CdHgTe2 (P2), 1 + 1 superlattice by DFT (PBE) => mean distance from Hg to its 2 nearest neighbours 2.795 Å, mean distance from Cd to its 2 nearest neighbours 2.829 Å